Computed values

formula, symmetry, system, method, remark, result
"HCl-dosed SiO2 (101) surface (α-cristobalite, initially 4.9 ≡Si-OH per nm², all single silanols) after adsorption of 3.7 HCl per nm²", -, lateral cell area of 1.63 nm², r²SCAN+rVV10, -, mean Bader charge (added H bonded to 1 O) 0.68 e; mean H-O bond length (added H bonded to 1 O) 1.024 Å
NiAl, Pm-3m, "Ru at the Ni position (Ru(Ni)), rich limits from the elemental reference phases or the onset of spontaneous vacancy formation, neglecting secondary compound phases", PBEsol on r²SCAN geometries, not checked against measurements, "solution energy (Ni-rich, Ru from bulk Ru) 0.12 eV; solution energy (Al-rich, Ru from bulk Ru) -1.00 eV"
ligand exchange [Sn(H2O)5]²⁺ + HPO4²⁻ ⇄ [Sn(HPO4)(H2O)3]⁰ + 2 H2O in aqueous medium, -, "ligand, in any protonation state: phosphate", r²SCAN-D4/SMD//B3LYP-D4 with no outer waters, the same calculation in ωB97M-V/SMD missed its lab check; the method's mean absolute error on like measurements is 8.8 log units, log10 of the binding constant at 25 °C 21.8
"one Ta atom on free-standing monolayer 1H-MoS2 with a 21.8° tilt boundary of pentagons and heptagons, with Mo-Mo bonds", -, "where it lands, in a periodic sheet of 120 atoms", r²SCAN+rVV10, "the cell has a second, opposite boundary", highest filled level relative to the vacuum (on the atom's side) -5.37 eV; lowest empty level relative to the vacuum (on the atom's side) -5.07 eV
a-In2O3 containing one V_O, -, "Fermi energy at EC, chemical potential set by ½O2", DD-PBE0, "a learned potential made the glass; not checked against measurements; some of its traps are shallow in r2SCAN, and may ionise in a larger cell", standard deviation over sites of the formation energy (charge 0) 0.33 eV
Mo(110) (clean surface), -, "surface Mo atom (bonded to 10 Mo, and to F of the adsorbate; level with the adsorbate-free surface's top heavy atom; one of 5 alike) beside the adsorbed product of the step WF6 → WF5* + F*, adsorbed at an areal density of 0.89/nm²", r²SCAN on r²SCAN+rVV10 geometries, the product may have lower forms, "Bader charge of Mo (ground state) 0.13 e; Bader charge of Mo (with the core hole, counting its charge) -0.28 e; range of the initial-state Mo 3d5/2 shifts over the like atoms (highest less lowest) 0.23 eV"
Ti substituting for Sc at the Σ3 (112)[1-10] symmetric tilt grain boundary in L12 Al3Sc, -, one solute atom per 1.64 nm², DFT (r2SCAN), not checked against measurements, segregation energy from a substitutional site in bulk Al3Sc (negative if bound) (most stable site) -0.45 eV
monoclinic HfO2(010) slab contacted on both sides by TiN(001), -, "O atom (bonded to 1 Hf at 1.93 Å, 1 Ti at 2.00 Å and 1 La at 2.18 Å; bonded to the added La; 1.9 Å into the monoclinic HfO2(010) from the electrode's outer plane) at La on Hf's site (2.8 Å into the monoclinic HfO2(010) from the electrode's outer plane) in a stack", LAK ΔSCF on r²SCAN geometries, "atoms' shifts narrowly missed their lab check; one small model of the interface; the stack has a lower, rebuilt form", core-level O 1s binding-energy shift (relative to the same atom without the defect) -0.71 eV
"self-supporting (101)-cut sheet of orthorhombic HfO2 (polar space group Pmn2_1, No. 31) made up of 6 layers of cations", -, "orientation given for a 3.4 × 5.1 × 3.8 Å bulk cell, fluorine added as F⁻ to the positive face and substituted for oxygen on the negative face, 1 per face per 26 Å² cell", HSE06 on r²SCAN+rVV10 geometries, this method missed its lab check; it may have no barrier to the lower form; only metastable; the k-mesh can miss a band edge, "ionisation energy (from the bulk band edge, polarization's positive face) 8.00 eV; ionisation energy (from the bulk band edge, polarization's negative face) 7.91 eV"
O at an interstitial site in amorphous In-Ga-Zn oxide (In:Ga:Zn = 5:1:3 at. ratio), -, "peroxide dumbbell when relaxed at charge 0, O–Zn 2.03 Å and O–In 2.18/2.65 Å at one end, O–In 2.10/2.16 Å at the other, εF at CBM, vs. ½O2", hybrid DFT (HSE06), "a learned potential made the glass; not checked against measurements, and a related check on crystals missed; a single hole may be bound too weakly; one site in one model", formation energy (charge -1) 0.72 eV
substitutional Ti on an In site with added H near the amorphous HfO2/amorphous In2O3 interface, -, "3.0 Å deep in a-In2O3, measured from interface 1", DFT (r2SCAN), one site in one model; not checked against measurements, binding energy (positive if bound) relative to interstitial H 4.9 Å into the amorphous In2O3 (Fermi level at the VBM of amorphous In2O3) -0.37 eV; binding energy (positive if bound) relative to interstitial H 4.9 Å into the amorphous In2O3 (Fermi level at mid-gap of amorphous In2O3) -0.15 eV; binding energy (positive if bound) relative to interstitial H 4.9 Å into the amorphous In2O3 (Fermi level at the CBM of amorphous In2O3) -0.15 eV
wurtzite GaN, P63mc, "N–H complex (N(i)–H(i)), charge state 0", DFT (r2SCAN), "such values missed their lab check, which had only other elements", initial-state Ga 2p binding-energy shift from the perfect crystal (mean over 2 atoms 2.0 Å from the defect's centre) 0.08 eV; initial-state Ga 2p binding-energy shift from the perfect crystal (one atom 2.4 Å from the defect's centre) -0.15 eV; initial-state Ga 2p binding-energy shift from the perfect crystal (one atom 2.8 Å from the defect's centre) 0.07 eV; initial-state Ga 2p binding-energy shift from the perfect crystal (one atom 2.9 Å from the defect's centre) 0.12 eV; initial-state Ga 2p binding-energy shift from the perfect crystal (one atom 3.0 Å from the defect's centre) 0.13 eV; initial-state Ga 2p binding-energy shift from the perfect crystal (one atom 3.2 Å from the defect's centre) -0.24 eV